Computed values

crystal	symmetry	case	theory	result
ZrSi2O6	C222	+2.4% biaxial strain in the (001) plane	r2SCAN meta-GGA	energy relative to the unstrained cell 6.089 meV/atom; mean in-plane stress, positive in tension 2.446 GPa
rhombohedral AlB4N5	R3m, rhombohedral	-	GFN1-xTB (tight binding)	bulk modulus 292 GPa
orthorhombic Zn3CTe	Pmmm, orthorhombic	-	DFT-LDA	longest distance from Te to its first shell of neighbours 2.696 Å
tetragonal InHF2	P4/mmm, tetragonal	-2.4% biaxial strain in the (001) plane	GGA-PBE	hole mass (harmonic mean over directions) 0.582 m_e